TaNb14Sn [P4/mmm], neutral Nb monovacancy (VNb) (site 4 of 5), 32-atom host supercell / DFT-PBEsol / density of states within about 0.4 eV of the Fermi level 1.062 states/eV per atom
AgAl3As2Te2 [P-4m2] / HISS / computed widest gap near the Fermi level 1.816 eV / computed gap between filled and empty levels 1.816 eV
Cr4GeSe8 [F-43m] / DFT (LDA) / density of states within about 0.4 eV of the Fermi level 0.347 states/eV per atom / spin polarisation near the Fermi level 62.97 % / largest spin moment on one atom 3.077 μB
ReO3-type CaZrF6, (001) surface, t_film = 4.3 Å / HISS / ionization energy 11.29 eV